Simulation summary

near-interface C dangling bond with three Si back-bonds at SiO2 on both polar faces of 4H-SiC, in model 3, 0.7 Å into the 4H-SiC from interface 2, the C face, (000-1), of 4H-SiC against SiO2, total charge +1, reaction: C-H → bare C + H in a nearby bond by DFT-r2SCAN (remark: one path at one site in one model; the bonds that change differ from those named; the products have a lower arrangement; the same calculation in HSE06 missed its lab check) → energy of the final state relative to the neutral passivated site alone and a hole at the valence edge of 4H-SiC 2.75 eV